Calculated properties

PBEsol on HSE06 geometries predicts that Lu on Hf's site next to Sc on Hf's site in monoclinic HfO2 (P21/c) (charge -1, spin 1/2, about C1 symmetry, nucleus: O with 2 Hf at 2.00 to 2.09 Å and 1 Lu at 2.14 Å, 2.88 Å from the atom with the most spin) (remark: this charge is never the stable one) has an isotropic part of the ¹⁷O hyperfine tensor of -4.25 MHz, an anisotropic part b of the ¹⁷O hyperfine interaction (A∥ = a_iso + 2b) of -7.05 MHz, an e²qQ/h for ¹⁷O of 1.13 MHz and a site spin magnetisation (Voronoi-cell integration) of 0.044 electrons. HSEsol predicts that the F_i–F_i center in fluorite calcium difluoride (most stable configuration of each charge state) (remark: the spin is unsure; the supercell may bias an open shell's anisotropy; not checked against measurements) has a lowest principal elastic dipole moment at charge +1 and EF = Ev (positive sign: defect expands the lattice) of 9.3 eV, an intermediate principal value of the elastic dipole tensor (positive = expansive) for charge state +1, Fermi level at the VBM of 11.2 eV and a maximum principal elastic dipole, charge +1, EF − E_VBM = 0 (positive for expansion) of 11.6 eV. RPBE//rev-vdW-DF2 predicts that RuCl2(CO)3 on Al-precovered Ru(0001) (13.2 Al/nm²) (in-plane cell area 1.59 nm²) (remark: the same calculation in rev-vdW-DF2 missed its lab check on clean surfaces; an adsorbed state may be short-lived; it may split as it lands; the search may have missed a lower arrangement of the layer) has a binding energy to the surface (negative if bound) of -2.13 eV. r2SCAN on HSE06 geometries gives the Hf_Al–Mg_Al center in AlN (aluminium nitride) (charge -1, spin 1/2, about Cs symmetry, nucleus: Al with 4 N at 1.89 to 1.93 Å, 2.98 Å from the atom with the most spin, mean of 2 alike) (remark: the isotropic part lacks core polarization) a ²⁷Al isotropic hyperfine coupling constant of 14.6 MHz and a ²⁷Al anisotropic hyperfine constant b (A∥ = a + 2b) of 7.98 MHz.